First-principles data

Task: estimate the PBEsol ΔSCF on HSE06 geometries result for a Si atom (bonded to 2 Si at 2.35 to 2.38 Å and 1 Ge at 2.39 Å; 2.1 Å from the defect's centre; 4.8 Å into the Si0.75Ge0.25 from the interface) at a Si vacancy (charge -2; 4.5 Å into the Si0.75Ge0.25 from the interface) in a stack of SiO2 on Si0.75Ge0.25(110) strained to Si (remark: atoms' shifts narrowly missed their lab check; one small model of the interface; the frozen core made Si's shifts 12% too large in test molecules).
Answer: core-level Si 2p binding-energy shift (relative to the same atom without the defect) -0.96 eV, initial-state part of the Si 2p shift (relative to the same atom without the defect) -0.71 eV and final-state (screening) part of the Si 2p shift (relative to the same atom without the defect) -0.25 eV

Q: What does PBEsol ΔSCF on r2SCAN geometries give for interstitial Pt in α-quartz SiO2 [P3221] (charge 0, atom: Si with 4 O at 1.64 to 1.80 Å and 1 Pt at 2.31 Å, 2.3 Å from the defect) (remark: such values missed their lab check; the frozen core may make Si's shifts 10 to 20% too large)?
A: The core-level Si 2p binding-energy shift (relative to the perfect crystal) is -0.53 eV.